DFT results

CdAs2 (I4122), neutral H interstitial, 24-atom cell, As-rich by DFT (r2SCAN) -> E_form 1.19 eV
ordered Hf0.5Ti0.5C (#166) by DFT (LDA) -> DOS within ~0.4 eV of EF 0.158 states/eV per atom
HfZrS3Se (Cm), sheet, 2 layers by DFT (LDA) (remark: doubtful) -> ionization energy 6.00 eV
(110) ZnSe surface, 12.0 Å film by HSE06@PBE -> theoretical lowest direct bandgap 2.682 eV; vs observed: bulk ZnSe (F-43m): band gap = 2.7 eV (bulk)